First-principles data

tetragonal Na₂Au [I4/mcm] (r2SCAN structure) was studied in r2SCAN+SOC, where its product ρλ of resistivity and mean free path (constant mean free path, along a) equals 25.9 ×10⁻¹⁶ Ω m², its product ρλ of resistivity and mean free path (constant mean free path, along c) equals 8.99 ×10⁻¹⁶ Ω m² and its product ρλ of resistivity and mean free path (constant mean free path, from the conductivity's mean over directions) equals 15.9 ×10⁻¹⁶ Ω m².
CsCl-type AuCd (r2SCAN structure) was studied in LAK (remark: the lattice has imaginary phonons at 295 K in one or more functionals), where its product ρλ of resistivity and mean free path (constant mean free path) equals 9.34 ×10⁻¹⁶ Ω m².
hexagonal Re₂C [P6₃/mmc] was studied in TASK (remark: not checked against measurements), where its product ρλ of resistivity and mean free path (constant mean free path, along a) equals 16.1 ×10⁻¹⁶ Ω m², its product ρλ of resistivity and mean free path (constant mean free path, along c) equals 6.72 ×10⁻¹⁶ Ω m² and its product ρλ of resistivity and mean free path (constant mean free path, averaged over directions) equals 11.0 ×10⁻¹⁶ Ω m².
Within GGA-PBEsol, orthorhombic NbNiB [Cmcm] (r2SCAN structure, axes c < a < b) is found to have a product ρλ of resistivity and mean free path (constant mean free path, along a) of 11.6 ×10⁻¹⁶ Ω m², a product ρλ of resistivity and mean free path (constant mean free path, along b) of 28.6 ×10⁻¹⁶ Ω m², a product ρλ of resistivity and mean free path (constant mean free path, along c) of 14.0 ×10⁻¹⁶ Ω m² and a product ρλ of resistivity and mean free path (constant mean free path, from the conductivity's mean over directions) of 15.5 ×10⁻¹⁶ Ω m².
Within LAK, Heusler Ni₂HfAl [Fm3̄m] (r2SCAN structure) is found to have a product ρλ of resistivity and mean free path (constant mean free path) of 9.76 ×10⁻¹⁶ Ω m².
Within r2SCAN+SOC, orthorhombic BaAu₂In₂ [Pnma] (r2SCAN structure, axes b < a < c) is found to have a product ρλ of resistivity and mean free path (constant mean free path, along a) of 29.9 ×10⁻¹⁶ Ω m², a product ρλ of resistivity and mean free path (constant mean free path, along b) of 13.7 ×10⁻¹⁶ Ω m², a product ρλ of resistivity and mean free path (constant mean free path, along c) of 35.6 ×10⁻¹⁶ Ω m² and a product ρλ of resistivity and mean free path (constant mean free path, from the conductivity's mean over directions) of 22.3 ×10⁻¹⁶ Ω m².
orthorhombic CaPtCd [Pnma] (r2SCAN structure, axes b < a < c) was studied in r2SCAN+SOC, where its product ρλ of resistivity and mean free path (constant mean free path, along a) equals 20.4 ×10⁻¹⁶ Ω m², its product ρλ of resistivity and mean free path (constant mean free path, along b) equals 18.2 ×10⁻¹⁶ Ω m², its product ρλ of resistivity and mean free path (constant mean free path, along c) equals 18.8 ×10⁻¹⁶ Ω m² and its product ρλ of resistivity and mean free path (constant mean free path, from the conductivity's mean over directions) equals 19.1 ×10⁻¹⁶ Ω m².
cubic Cd₃In [Pm3̄m] (r2SCAN structure) was studied in r2SCAN+SOC (remark: the lattice has imaginary phonons at 295 K in one or more functionals), where its product ρλ of resistivity and mean free path (constant mean free path) equals 8.66 ×10⁻¹⁶ Ω m².
hexagonal Lu₃Ni₇B₂ [P6₃/mmc] (r2SCAN structure) was studied in HSE, where its product ρλ of resistivity and mean free path (constant mean free path, along a) equals 27.5 ×10⁻¹⁶ Ω m², its product ρλ of resistivity and mean free path (constant mean free path, along c) equals 12.3 ×10⁻¹⁶ Ω m² and its product ρλ of resistivity and mean free path (constant mean free path, from the conductivity's mean over directions) equals 19.5 ×10⁻¹⁶ Ω m².
Within HSE, CrB-type ScSi (r2SCAN structure, axes c < a < b) is found to have a product ρλ of resistivity and mean free path (constant mean free path, along a) of 39.0 ×10⁻¹⁶ Ω m², a product ρλ of resistivity and mean free path (constant mean free path, along b) of 29.5 ×10⁻¹⁶ Ω m², a product ρλ of resistivity and mean free path (constant mean free path, along c) of 7.01 ×10⁻¹⁶ Ω m² and a product ρλ of resistivity and mean free path (constant mean free path, from the conductivity's mean over directions) of 14.8 ×10⁻¹⁶ Ω m².
Within r²SCAN, W2N [I41/amd] (r2SCAN structure) (remark: the lattice has imaginary phonons at 295 K in one or more functionals) is found to have a product ρλ of resistivity and mean free path (constant mean free path, along a) of 8.14 ×10⁻¹⁶ Ω m², a product ρλ of resistivity and mean free path (constant mean free path, along c) of 10.5 ×10⁻¹⁶ Ω m² and a product ρλ of resistivity and mean free path (constant mean free path, from the conductivity's mean over directions) of 8.80 ×10⁻¹⁶ Ω m².
Within r²SCAN, Pt5SnP [P4/mmm] (r2SCAN structure) (remark: the lattice has imaginary phonons at 295 K in one or more functionals) is found to have a product ρλ of resistivity and mean free path (constant mean free path, along a) of 19.9 ×10⁻¹⁶ Ω m², a product ρλ of resistivity and mean free path (constant mean free path, along c) of 13.3 ×10⁻¹⁶ Ω m² and a product ρλ of resistivity and mean free path (constant mean free path, from the conductivity's mean over directions) of 17.1 ×10⁻¹⁶ Ω m².
Within r2SCAN+SOC, CsCl-type ScRh (r2SCAN structure) is found to have a product ρλ of resistivity and mean free path (constant mean free path) of 17.9 ×10⁻¹⁶ Ω m².
Within LAK, α-ZrSi [Pnma] (r2SCAN structure, axes b < c < a) is found to have a product ρλ of resistivity and mean free path (constant mean free path, along a) of 31.3 ×10⁻¹⁶ Ω m², a product ρλ of resistivity and mean free path (constant mean free path, along b) of 30.2 ×10⁻¹⁶ Ω m², a product ρλ of resistivity and mean free path (constant mean free path, along c) of 33.0 ×10⁻¹⁶ Ω m² and a product ρλ of resistivity and mean free path (constant mean free path, from the conductivity's mean over directions) of 31.5 ×10⁻¹⁶ Ω m².
Within r2SCAN+SOC, cubic ordered Mg₀.₅Zn₀.₅Ag [Fm3̄m] (remark: not checked against measurements) is found to have a product ρλ of resistivity and mean free path (constant mean free path) of 8.85 ×10⁻¹⁶ Ω m².
HfNi2Si2 [I4/mmm] was studied in TASK (remark: not checked against measurements), where its product ρλ of resistivity and mean free path (constant mean free path, along a) equals 12.1 ×10⁻¹⁶ Ω m², its product ρλ of resistivity and mean free path (constant mean free path, along c) equals 7.09 ×10⁻¹⁶ Ω m² and its product ρλ of resistivity and mean free path (constant mean free path, averaged over directions) equals 9.80 ×10⁻¹⁶ Ω m².
tetragonal Ca₅Ag₃ [I4/mcm] (r2SCAN structure) was studied in LAK, where its product ρλ of resistivity and mean free path (constant mean free path, along a) equals 19.6 ×10⁻¹⁶ Ω m², its product ρλ of resistivity and mean free path (constant mean free path, along c) equals 22.9 ×10⁻¹⁶ Ω m² and its product ρλ of resistivity and mean free path (constant mean free path, from the conductivity's mean over directions) equals 20.6 ×10⁻¹⁶ Ω m².
C15 ScNi₂ (r2SCAN structure) was studied in r²SCAN, where its product ρλ of resistivity and mean free path (constant mean free path) equals 14.0 ×10⁻¹⁶ Ω m².
Within r²SCAN, hexagonal BaAu₅ [P6/mmm] (r2SCAN structure) is found to have a product ρλ of resistivity and mean free path (constant mean free path, along a) of 18.0 ×10⁻¹⁶ Ω m², a product ρλ of resistivity and mean free path (constant mean free path, along c) of 8.96 ×10⁻¹⁶ Ω m² and a product ρλ of resistivity and mean free path (constant mean free path, from the conductivity's mean over directions) of 13.5 ×10⁻¹⁶ Ω m².
fcc Li (r2SCAN structure) was studied in GGA-PBEsol, where its product ρλ of resistivity and mean free path (constant mean free path) equals 9.66 ×10⁻¹⁶ Ω m².
Within r2SCAN+SOC, L12 PdCu₃ [Pm3̄m] (r2SCAN structure) is found to have a product ρλ of resistivity and mean free path (constant mean free path) of 8.30 ×10⁻¹⁶ Ω m².
La4RuCd [F-43m] (r2SCAN structure) was studied in r²SCAN, where its product ρλ of resistivity and mean free path (constant mean free path) equals 37.9 ×10⁻¹⁶ Ω m².
Within r²SCAN, NaPd3H2 [Cmmm] (r2SCAN structure, axes c < a < b) is found to have a product ρλ of resistivity and mean free path (constant mean free path, along a) of 23.8 ×10⁻¹⁶ Ω m², a product ρλ of resistivity and mean free path (constant mean free path, along b) of 18.5 ×10⁻¹⁶ Ω m², a product ρλ of resistivity and mean free path (constant mean free path, along c) of 10.4 ×10⁻¹⁶ Ω m² and a product ρλ of resistivity and mean free path (constant mean free path, from the conductivity's mean over directions) of 15.6 ×10⁻¹⁶ Ω m².
Within HSE, hexagonal NbSi₂ (remark: not checked against measurements) is found to have a product ρλ of resistivity and mean free path (constant mean free path, along a) of 20.2 ×10⁻¹⁶ Ω m², a product ρλ of resistivity and mean free path (constant mean free path, along c) of 20.7 ×10⁻¹⁶ Ω m² and a product ρλ of resistivity and mean free path (constant mean free path, averaged over directions) of 20.4 ×10⁻¹⁶ Ω m².
monoclinic Rh₂Ga₉ [P2₁/c] (r2SCAN structure, axes b < a < c) was studied in GGA-PBEsol, where its product ρλ of resistivity and mean free path (constant mean free path, from the conductivity's mean over directions) equals 25.1 ×10⁻¹⁶ Ω m².
cubic HgTl [Pm3̄m] (r2SCAN structure) was studied in r2SCAN+SOC, where its product ρλ of resistivity and mean free path (constant mean free path) equals 9.03 ×10⁻¹⁶ Ω m².
Within r2SCAN+SOC, tetragonal HfSiTe [P4/nmm] (r2SCAN structure) (remark: without dispersion, so weakly bound layers or chains may lie too far apart) is found to have a product ρλ of resistivity and mean free path (constant mean free path, along a) of 20.2 ×10⁻¹⁶ Ω m², a product ρλ of resistivity and mean free path (constant mean free path, along c) of 268 ×10⁻¹⁶ Ω m² and a product ρλ of resistivity and mean free path (constant mean free path, from the conductivity's mean over directions) of 29.2 ×10⁻¹⁶ Ω m².
Within HSE, Li2AgGe [R-3m] (r2SCAN structure) is found to have a product ρλ of resistivity and mean free path (constant mean free path, along a) of 17.1 ×10⁻¹⁶ Ω m², a product ρλ of resistivity and mean free path (constant mean free path, along c) of 75.5 ×10⁻¹⁶ Ω m² and a product ρλ of resistivity and mean free path (constant mean free path, from the conductivity's mean over directions) of 23.1 ×10⁻¹⁶ Ω m².
orthorhombic Na₂HgPb [Cmcm] (r2SCAN structure, axes c < b < a) was studied in r2SCAN+SOC, where its product ρλ of resistivity and mean free path (constant mean free path, along a) equals 312 ×10⁻¹⁶ Ω m², its product ρλ of resistivity and mean free path (constant mean free path, along b) equals 65.6 ×10⁻¹⁶ Ω m², its product ρλ of resistivity and mean free path (constant mean free path, along c) equals 61.1 ×10⁻¹⁶ Ω m² and its product ρλ of resistivity and mean free path (constant mean free path, from the conductivity's mean over directions) equals 86.2 ×10⁻¹⁶ Ω m².
cubic LuRh₃C [Pm3̄m] (r2SCAN structure) was studied in r²SCAN, where its product ρλ of resistivity and mean free path (constant mean free path) equals 104 ×10⁻¹⁶ Ω m².
Within HSE, D022 HfGa3 [I4/mmm] (remark: not checked against measurements) is found to have a product ρλ of resistivity and mean free path (constant mean free path, along a) of 14.5 ×10⁻¹⁶ Ω m², a product ρλ of resistivity and mean free path (constant mean free path, along c) of 16.6 ×10⁻¹⁶ Ω m² and a product ρλ of resistivity and mean free path (constant mean free path, averaged over directions) of 15.2 ×10⁻¹⁶ Ω m².
cubic LiIrAl₂ [Fm3̄m] (r2SCAN structure) was studied in r2SCAN+SOC, where its product ρλ of resistivity and mean free path (constant mean free path) equals 8.92 ×10⁻¹⁶ Ω m².